Calculated properties

Formula, Space group, lab value, Functional, Remark, E_f [eV/atom]
zirconium nitride, P63/mmc, ZrN (Fm-3m): formation enthalpy = -87 kcal/mol (298 K), GGA-PBEsol, -, -1.92
GaHfPtRh, I-4m2, -, GGA-PBEsol, -, -0.92
PSSe2Tl, Immm, -, LDA, doubtful: it relaxed to a cell whose proportions differ from the given one's by over 8%, -0.21
CNbZr, R3m, -, PET-OMAD-S (machine-learned potential), -, -0.58
cubic magnesium peroxide, -, formation enthalpy = -148.9 kcal/mol (298 K), HSE06, -, -1.73
Mg2Hg2Se3Te, R3m, -, PET-OMAD-S (machine-learned potential), -, -0.61
AgCl6KSn, P312, -, r²SCAN, -, -1.31
Cu2Ag, P-3m1, -, GGA-PBEsol, -, 0.13
Rb2NaBaF6, Fm-3m, -, vdW-DF-cx, -, -2.92
CaZnO2, P4/mmm, -, RPA@r2SCAN, -, -2.22
Cl4Cs2InK, P2/m, -, PET-OMAD-S (machine-learned potential), -, -1.68
GaAlPAs, R3m, -, GGA-PBEsol, -, -0.41
CdGeO5Sn, C2/c, -, LDA, doubtful: it includes the strain energy of another functional's geometry, -1.80
CdHg2S3, Cc, -, AM05, doubtful: it includes the strain energy of another functional's geometry, -0.28
Mo3STe5, P3m1, -, rVV10, -, -0.12
Br3INa4, Pm-3m, -, PET-OMAD-S (machine-learned potential), -, -1.57